Within PBEsol, a (100)-oriented surface of Y$_{3}$Fe$_{2}$B$_{2}$N$_{3}$ (#139) (film thickness 5.1 Å) is found to have a density of states within about 0.2 eV of the Fermi level of 0.539 states/eV per atom, a spin polarisation near the Fermi level of -12.61 % and a largest spin moment on one atom of 2.051 μB.

HoFe2B2 (I4/mmm) was studied in PBEsol, where its density of states within about 0.2 eV of the Fermi level equals 1.687 states/eV per atom, its spin polarisation near the Fermi level equals -77.18 % and its largest spin moment on one atom equals 3.727 μB.

Substitutional titanium on the niobium site (site 3 of 6) in Nb$_{3}$S$_{5}$ (#1) (1-in-12 replacement) was studied in PET-MAD-S 1.6 (machine-learned potential), where its substitution energy equals -0.37 eV.

Within r²SCAN, a neutral Ag interstitial in Y3AgIn3Ge2 (P31m) (27-atom cell) is found to have a largest shift of a host atom of 0.468 Å.

A (100)-oriented surface of Mg$_{2}$Zn$_{3}$Te$_{5}$ (#119) (film thickness 4.4 Å) was studied in r²SCAN, where its surface energy equals 0.28 J/m².

Within HSE06, Ni$_{3}$ZnO$_{7}$ (#148) is found to have a calculated band gap of 2.65 eV.

A sheet of MgMn$_{2}$O$_{8}$ was studied in r²SCAN, where its ionization energy equals 8.74 eV.

A (11$\bar{2}$0)-oriented surface of FeCo$_{3}$Ni$_{4}$ (#160) (film thickness 6.1 Å) was studied in r²SCAN, where its magnetic moment equals 1.49 μB per atom.

Within MACE-MPA-0 (machine-learned potential), substitutional gallium on the nickel site in ZrNi$_{2}$Si$_{2}$ (#139) (1-in-10 replacement) is found to have a substitution energy of 1.41 eV.

Substitutional oxygen on the nitrogen site (site 3 of 8) in InGa$_{4}$Al$_{3}$N$_{8}$ (#6) (1-in-16 replacement) was studied in HSE06, where its calculated widest gap near the Fermi level equals 2.538 eV and its calculated gap between filled and empty levels equals 0.000 eV.

Within r²SCAN, substitutional antimony on the tin site (next to 3 Ge and 1 Sn) in Sn$_{3}$Ge$_{5}$Si$_{4}$ (#8) (1-in-9 replacement) is found to have a lattice constant a of 15.28 Å, a lattice constant b of 4.106 Å, a lattice constant c of 9.811 Å, a mean distance from the doped site to its 4 nearest neighbours of 2.682 Å and a change in volume per atom of 0.273 %.

HfNiGe2 (Pmn21) was studied in MACE-MPA-0 (machine-learned potential), where its lowest optical phonon at the zone centre (negative if imaginary) equals 54.58 cm⁻¹.

Within rev-vdW-DF2, a (101) film of LaSc$_{5}$Zn$_{4}$ (thickness ≈ 10 Å, indices referred to the ordered cell) is found to have a density of states within about 0.2 eV of the Fermi level of 1.283 states/eV per atom.

Li2H8AsPC2O6 (P21) was studied in rVV10, where its energy of mixing from LiH4PCO3 and LiH4AsCO3 in the P21/c structure equals 0.816 meV/atom.

Within BEEF-vdW, Au3In5Sb (Imm2) is found to have a formation energy of -0.14 eV per atom.

MoW$_{3}$Te$_{8}$ (#6) was studied in HSE06+D3(BJ), where its formation energy equals -0.18 eV per atom.